With r2SCAN+rVV10, we obtain for LiGaThCl6 in No. 163 a calculated direct gap Eg^dir of 3.64 eV and a calculated E_gap with SO coupling of 3.54 eV.